Compound	Symmetry	System	Theory	Remark	Result
Na3BP2	P21/c	Ge substituting for P (site 2 of 2), 1 in 8	optB88-vdW	doubtful: it includes the strain energy of another functional's geometry	ΔE$_{sub}$ 2.07 eV
Rh$_{3}$Si$_{2}$	-	slab cut parallel to the (0001) plane, about 10 Å thick, with Ni for the outermost Rh	PBEsol	-	work function 4.61 eV